First-principles data

rVV10 gives a neutral Sb vacancy defect (VSb) (site 2 of 2) in trigonal GeBi2Sb2Te7 in P3m1, No. 156 (36-atom supercell, referenced to the pure elements) a formation energy of 1.82 eV. SevenNet-l3i5 (machine-learned potential) gives neutral Ni on the Te site (NiTe) in 1T-nickel ditelluride (supercell size: 27 atoms, chemical potential limit: Ni-rich) (remark: doubtful: it includes the strain energy of another functional's geometry) a formation energy of 1.34 eV. revPBE predicts that neutral Bi on the Te site (BiTe) (next to 3 Bi and 3 Sb) in a sheet of BiSbTe3 (20-atom supercell, referenced to the pure elements) (remark: doubtful: it includes the strain energy of another functional's geometry) has a formation energy of 1.37 eV. PET-OMAD-S (machine-learned potential) predicts that a neutral Te vacancy defect (VTe) in rhombohedral ordered GeTe0.25Se0.75 in R3m, No. 160 (32-atom supercell, referenced to the pure elements) has a formation energy of 1.57 eV.